formula; space group; system; functional; remark; result
ZrSiO4; I41/amd; Al on Si's site next to a vacancy of O, charge +2, spin 1/2, about C1 symmetry, nucleus: Zr with 8 O at 2.10 to 2.28 Å, 2.24 Å from the atom with the most spin; HSE; -; "quadrupole interaction constant eQV_zz/h for zirconium-91 10.2 MHz; EFG asymmetry (Vxx − Vyy)/Vzz 0.73; net spin within the atom's Voronoi cell -0.012 electrons; s-projected spin magnetization within the atom's PAW sphere -0.002 electrons; p-orbital spin population in the atom's PAW sphere -0.001 electrons; d-projected spin magnetization within the atom's PAW sphere -0.009 electrons"
clean GaN(10-10) surface; -; "C atom (bonded to 3 H and Pt; C-Pt 2.04 Å; one of 2 alike) of intact adsorbed Pt(MeCp)Me3, coverage 1.01 per nm²"; r²SCAN ΔSCF on r²SCAN+rVV10 geometries; "its lab check passed, but had no case like this; partly dissociated, with a bond stretched by over 18%; at best metastable, as a reacted form is lower"; C 1s core ionization energy (relative to the vacuum level of the surface with no adsorbate, calibrated using one experimental peak) 288.96 eV
ruthenium aluminide; Pm-3m; bismuth diffusion via vacancies, on Al's site, paired with a vacancy of Al; r²SCAN; "this method missed its lab check; a structure wasn't relaxed in its final electronic state; an upper bound; the vacancy wasn't relaxed in its final electronic state"; activation energy of diffusion at a fixed vacancy concentration 3.03 eV
reaction Ni(CH3N(CH3)CH2CHN(CH3)CH3)* → Ni* + CH3N(CH3)CH2CHN(CH3)CH3* on Ni/Si-terminated NiSi(010) (axes b < a < c); -; -; rev-vdW-DF2; this method missed its lab check; energy barrier for the surface reaction from the adsorbed initial state 0.90 eV
initially bare Si(100), with buckled dimers (p(2×2)), after adding 10.2 Cl per nm²; -; one impact of a neutral 25 eV Kr atom, incident along the normal, aimed at a point 0.1 Å from the highest Si atom, on a line that passes 1.85 Å from Cl 1.0 Å above the top and 0.10 Å from Si at the top, slab at 0 K; PBEsol on r²SCAN geometries; "not checked against measurements; a longer run might end differently; one trajectory, not a mean"; net energy change of the relaxed slab plus any departed species at rest, relative to the pristine slab and the free projectile 3.79 eV
the gas-phase ion-pair formation e⁻ + BMe2(NiPr2) → BMe(NiPr2)⁺ + CH3⁻ + e⁻; -; -; r²SCAN-D4//ωB97X-D3(BJ); not checked against measurements; thermochemical threshold Eth(0 K) 9.27 eV
oxygen vacancy near the a-ZrO2/a-Al2O3 interface; -; 0.6 Å into the amorphous ZrO2 from interface 1, total charge 0, reaction: the O vacancy + H2 → 2 H on its cations; r²SCAN+rVV10; "one path at one site in one model; the H2 is bound to the site; an end point may not be fully relaxed; more than one step, with one saddle converged; not checked against measurements"; TS energy referenced to the separated reactants, neutral site and gas-phase H2 0.38 eV
amorphous indium zinc oxide with an atomic In:Zn ratio of 2:1; -; "In atom (bonded to 5 O; 3.60 Å from the defect) at an O vacancy (charge +2; the missing O was bonded to 3 In; nearest metals In at 2.3 Å, In at 2.3 Å, In at 2.4 Å, Zn at 3.1 Å and In at 3.6 Å)"; r²SCAN; "not checked against measurements; a learned potential made the glass; without the cell's charged background, about 0.2 eV higher per unit of positive charge; with the core hole its sign may differ"; "In 1s XPS binding energy shift (initial-state approximation) referenced to the mean of all In sites in the defect-free film 0.29 eV; initial-state In 1s core-level binding energy shift relative to the same atom in the defect-free structure 0.25 eV"
Pt(MeCp)Me3 adsorbed on bare monoclinic HfO2(001); -; coverage 0.95 per nm², intact; HSE06-D3//r²SCAN+rVV10; "not checked against measurements; partly dissociated, with a bond stretched by over 18%; the surface is metastable, as it has a lower form; a bond of the surface opens"; Ead (negative values indicate attraction to the surface) -2.80 eV
wurtzite aluminum nitride; -; scandium–hydrogen defect pair (Sc_Al–H_i), charge +1; r²SCAN; such values missed their lab check; "initial-state chemical shift of the nitrogen 1s binding energy for one atom 0.5 Å from the centre of the defect, referenced to the perfect lattice 1.99 eV; initial-state chemical shift of the nitrogen 1s binding energy for one atom 2.9 Å from the centre of the defect, referenced to the perfect lattice 0.88 eV; initial-state ΔEB(N 1s) w.r.t. perfect crystal (avg. of 2 atoms at r = 3.0 Å from defect center, lower-valued of 2 site types at this r) 0.33 eV; N 1s BE shift vs. defect-free bulk in the initial-state approximation (single atom 3.0 Å from the defect centre, higher-valued of 2 environments at this distance) 0.45 eV; initial-state N 1s core-level binding-energy shift relative to the perfect crystal, averaged over 2 atoms 3.1 Å from the defect center 0.64 eV; initial-state N 1s core-level binding-energy shift relative to the perfect crystal, averaged over 2 atoms 3.2 Å from the defect center 0.51 eV"
amorphous gallium zinc oxide with an atomic Ga:Zn ratio of 2:1; -; "O atom (bonded to 2 Ga and 1 Zn; 3.00 Å from the defect) at an O vacancy (charge 0; the missing O was bonded to 2 Ga and 1 Zn; nearest metals Ga at 1.5 Å, Ga at 1.5 Å, Zn at 2.3 Å, Ga at 2.9 Å and Ga at 3.3 Å)"; r²SCAN; "such values missed their lab check; a learned potential made the glass"; "¹⁷O QCC (C_Q) 4.96 MHz; electric-field-gradient (EFG) asymmetry η 0.84"
tantalum arsenide; I41md; freestanding 0.59-nm-thick (001)-oriented thin film, 4 atomic layers, unlike faces with the top one Ta-terminated, with 8.4 O atoms/nm² adsorbed in an ordered layer on the top face, 300 K, current along the more conductive in-plane <100> axis; RPBE on rescaled r²SCAN geometries; not checked against measurements; "conductance per unit width in the ballistic limit (Fermi energy shifted by -0.2 eV) 3.36 G₀/nm; conductance per unit width in the ballistic limit (Fermi energy shifted by -0.1 eV) 3.91 G₀/nm; conductance per unit width in the ballistic limit (Fermi energy shifted by +0.1 eV) 4.29 G₀/nm; conductance per unit width in the ballistic limit (Fermi energy shifted by +0.2 eV) 4.24 G₀/nm"
hafnium nitride; Fm-3m; Mg in solid solution, rich limits set by the pure elements or spontaneous vacancies, ignoring other compounds; r²SCAN; not checked against measurements; "equilibrium activation energy for diffusion by the interstitial mechanism, relative to its most stable site (Hf-rich limit) 11.40 eV; equilibrium activation energy for diffusion by the interstitial mechanism, relative to its most stable site (N-rich limit) 12.28 eV"
Ir(111) surface with a (2×2) overlayer of O in fcc hollows at 0.25 ML coverage; -; "band of the C-H stretch of CH bonded to two C and Ru (the higher in wavenumber of 2 such; 8 modes per cell) at the reacting site after the step RuCp2 → C10H9Ru* + H* (RuCp2 dissociates at a C-H bond of a ring), 1.0 nm² cell"; r²SCAN+rVV10; the product may have lower forms; "mean length of the bonds involved in the stretch 1.081 Å; Cartesian force constant of the bonded pair projected onto the bond axis 33.8 eV/Å²"
zinc-blende GaAs; F-43m; interstitial W, charge +3, spin 3/2, about Td symmetry, nucleus: Ga with 4 As at 2.37 to 2.53 Å and 1 W at 2.69 Å, 2.69 Å from the atom with the most spin, mean of 4 alike; DD-PBE0 on HSE06 geometries; -; net spin within the atom's Voronoi cell 0.038 electrons
amorphous mixed oxide of indium, gallium and zinc in the atomic proportions 5:1:6; -; "O atom (bonded to 1 In and 3 Zn; 2.91 Å from the defect) at an O vacancy with one H 2.7 Å away (charge -1; as H on metal; the missing O was bonded to 1 In and 3 Zn; the metals nearest to the vacant site are Zn at 1.6 Å, Zn at 1.8 Å, In at 2.0 Å, Zn at 2.2 Å and Zn at 3.1 Å)"; r²SCAN; "not checked against measurements; a learned potential made the glass; it may ionize in a larger cell; metals trap two of the electrons, and in HSE06 such forms are almost never as stable as charge +1; without the cell's charged background, about 0.2 eV higher per unit of positive charge; with the core hole its sign may differ"; "O 1s XPS binding energy shift (initial-state approximation) referenced to the mean of all O sites in the defect-free film 0.49 eV; initial-state O 1s core-level binding energy shift relative to the same atom in the defect-free structure 0.18 eV"
amorphous SiO2 surface carrying 4.1 × 10¹⁴ OH/cm²; -; band of the O-H stretch of hydrogen-bonded OH bonded to Si (one mode per cell) at the reacting site before the step O-H* + O-Hf(OMe)3* → (O)2Hf(OMe)2* + MeOH (earlier: Hf(OMe)4 monomer binds at O-H and loses OMe as MeOH), 1.5 nm² cell; rev-vdW-DF2; "not checked against measurements; one small patch, and a learned potential made the glass"; IR intensity per cell from the dynamic dipole normal to the surface 5.3 km/mol
amorphous Co35Ti65; -; melt-quenched, begun with parallel moments; GGA-PBEsol; a learned potential made the glass; "typical distance from Co to the nearest atom of the same element 2.52 Å; typical interatomic distance from cobalt to the closest titanium 2.33 Å; typical distance from Ti to the nearest atom of the same element 2.71 Å"
CH2-bridged OSG (SiCOH) with CH2 at 25% of the bridging sites (modeled as Si32C16O48H32); -; reaction Si-C + CH3OH → Si-OCH3 + H-C of one molecule with one Si-C bond, lowest found in a search over such bonds; rev-vdW-DF2 on r²SCAN+rVV10 geometries; "the same calculation in r2SCAN+rVV10 missed its lab check on reaction energies; the glass is a bond-switching model"; ΔE_rxn (vs. free molecule + empty glass, negative = favourable) -1.20 eV
W_Sn-doped Zn2SnO4 (P4122) at 25% site fraction, 3.1×10²¹ W/cm³; -; periodic array of neutral dopants, at the undoped r2SCAN lattice, no spin-orbit coupling; HSE06 on r²SCAN geometries; "not checked against measurements; other states lie between the host-like edges"; theoretical lowest unoccupied minus highest occupied band energy in the doped supercell over the k-point set 0.532 eV
reaction Al(CH3CH(CH2)CH3)2(hfac)* → Al(CH3CH(CH2)CH3)2* + hfac* on Al/Cu-terminated η2-CuAl(001) (axes b < c < a); -; hfac: hexafluoroacetylacetonate; r²SCAN+rVV10//rev-vdW-DF2; "the same calculation in rev-vdW-DF2 missed its lab check; only an estimate, as no saddle converged"; "energy barrier for the surface reaction from the adsorbed initial state 1.32 eV; ETS relative to the gas-phase reactant -1.96 eV"
Ta_Al at the NiAl(110)/α-quartz SiO2(0001) coincidence interface with O-terminated SiO2; -; one solute atom per 1.74 nm², matched at 15:8 surface cells, rotated by 30°, SiO2 strained by 2.9% and 0.8%; GGA-PBEsol; "the same calculation in r2SCAN missed its lab check; an idealized interface, with no sites tried inside the SiO2; the partner has distorted; the fracture surfaces are metastable; the conductor would break within itself first; the bare oxygen-rich face may have a lower form"; Rice-Wang change in work of separation per solute atom, solute on the NiAl fracture surface (negative if embrittling) 0.62 eV
amorphous In-Zn oxide (In:Zn = 1:1); -; O atom (bonded to 3 In and 1 Zn at 1.97 to 2.22 Å), defect-free, quenched sample 7; r²SCAN; "such values missed their lab check; a learned potential made the glass"; "¹⁷O QCC (C_Q) -2.53 MHz; electric-field-gradient (EFG) asymmetry η 0.20"
β-gallium(III) oxide; -; carbon interstitial (C_i), charge +1, spin 1/2, about C1 symmetry, nucleus: C with 2 O at 1.34 to 1.40 Å and 1 Ga at 1.89 Å, part of the defect and with the most spin; r²SCAN on HSE06 geometries; this charge is never the stable one; net spin within the atom's Voronoi cell 0.658 electrons
IrAl; Pm-3m; rhodium on the aluminum site (RhAl); r²SCAN; "not checked against measurements; the ideal crystal is unstable in this method; may not be converged with the cell's size"; heat of solution of rhodium (references: bulk Rh and bulk Al) 2.91 eV
hydroxylated (111) surface of MgO bearing 13.1 bridging OH groups per nm², following replacement of 3.3 of these groups per nm² with bromine; -; 0.92 nm² cell; r²SCAN+rVV10; from a provisional projection; "mean Br-Mg ICOHP for added bromine bonded to 3 Mg -0.94 eV; ICOBI-derived mean bond order of Br–Mg bonds formed by added Br having 3 Mg in the first coordination shell 0.13"
transition state for the gas-phase abstraction reaction Ti(CH3)Cl3 + CH3 → Ti(CH3)Cl2 + CH3Cl; -; doublet path; ωB97X-D3(BJ); -; "unsigned imaginary frequency νi 767 cm-1; Ti–C bond length (additional bond between the reactants) 3.81 Å; order of the additional titanium-carbon bond between the two reacting species from Mayer analysis 0.19; sum of Hirshfeld atomic charges Σq over the fragment from reactant 1 -0.10 e; net spin population (α − β) on the first reactant moiety 0.45"
*CH3CH2OH → *CH2CH2OH + *H on CH2CHCHCH2*-precovered Ru(0001), 2.0 CH2CHCHCH2* nm⁻²; -; 1.02 nm² cell; harmonic transition-state theory on rev-vdW-DF2; this method missed its lab check on clean surfaces' barriers; "lg(k_fwd/s⁻¹) at 200 °C 4.9; lg(k_fwd/s⁻¹) at 300 °C 6.1; lg(k_fwd/s⁻¹) at 400 °C 7.0; log10 of the reverse rate constant in s⁻¹ at 300 °C, per site at unit coverages 4.9"
monoclinic P21/c Hf0.5Zr0.5O2 with 18.8% cation-site Tb doping and 4.69% of O sites vacant for charge compensation; -; stress-free, one quasi-random Hf13Zr13Tb6O61 cell; DFT-LDA; not checked against measurements; mean optical dielectric constant 4.93
amorphous indium zinc oxide with an atomic In:Zn ratio of 1:2; -; "Zn atom (bonded to 4 O; 2.65 Å from the defect) at interstitial H (charge -1; as a hydroxyl; nearest metals Zn at 2.2 Å, Zn at 2.4 Å, Zn at 2.5 Å, Zn at 2.5 Å and Zn at 2.6 Å)"; r²SCAN; "not checked against measurements; a learned potential made the glass; it may ionize in a larger cell; metals trap two of the electrons, and in HSE06 such forms are almost never as stable as charge +1; includes a lasting rearrangement of the glass; without the cell's charged background, about 0.2 eV higher per unit of positive charge; with the core hole its sign may differ"; "Zn 1s XPS binding energy shift (initial-state approximation) referenced to the mean of all Zn sites in the defect-free film 0.05 eV; initial-state Zn 1s core-level binding energy shift relative to the same atom in the defect-free structure 0.30 eV"
wurtzite CdSe; P63mc; Bi on Cd's site; DD-RSH-CAM; "a further charge may be stable; a charge may not be stable"; highest stable charge q 2 e
gaseous Cr(CO)5(OH2); -; name: aquapentacarbonylchromium; B2GP-PLYP-D3(BJ)//ωB97X-D3(BJ); "not checked against measurements; spin-contaminated"; "adiabatic electron affinity for forming the anion as weakly bound fragments 1.17 eV; vertical photodetachment energy of the anion (loosely associated fragments) 2.32 eV"